With r2SCAN with half a core hole, we obtain for an O atom (neighbours Ga at 1.85 Å (which has 4 O), Zn at 2.07 Å (5 O), Zn at 2.09 Å (4 O), Zn at 2.31 Å (5 O)) in non-crystalline Ga-Zn oxide of metal composition Ga:Zn = 1:2 (quenched sample no. 3, free of defects, convolved with a 1 eV broadening function, energies calibrated on the observed peak of ZnO) (remark: not checked against measurements; a learned potential made the glass) a peak cross-section of the O K-edge absorption (1st of 3 peaks) of 1.00 Mb, a peak cross-section of the O K-edge absorption (2nd of 3 peaks) of 1.04 Mb and a peak cross-section of the O K-edge absorption (3rd of 3 peaks) of 0.77 Mb.

With LAK with a full core hole on r2SCAN geometries, we obtain for an O atom (neighbours In at 2.07 Å (which has 5 O), In at 2.19 Å (6 O), In at 2.29 Å (6 O), In at 2.40 Å (6 O)) in amorphous In-Zn oxide (In:Zn = 2:1) (defect-free, quenched sample 5, 1 eV broadening, energy scale calibrated to ZnO's measured peak) (remark: not checked against measurements; a learned potential made the glass) a peak cross-section of the O K-edge absorption (1st of 3 peaks) of 0.72 Mb, a peak cross-section of the O K-edge absorption (2nd of 3 peaks) of 0.93 Mb and a peak cross-section of the O K-edge absorption (3rd of 3 peaks) of 0.80 Mb.